First-principles data

Within rev-vdW-DF2, Ti(CH3NCH2)(N(CH3)2) adsorbed on Al-terminated Al3Ti(110) (remark: the program warned about an electronic state) is found to have a shortest bond from adsorbate Ti to surface Ti of 2.59 Å, a shortest bond from adsorbate Ti to surface Al of 2.71 Å, a shortest bond from adsorbate C to surface Al of 2.22 Å, a shortest bond from adsorbate N to surface Al of 1.97 Å, a Ti-C bond length within the adsorbate of 2.23 Å and a longest Ti-N bond length within the adsorbate of 2.10 Å.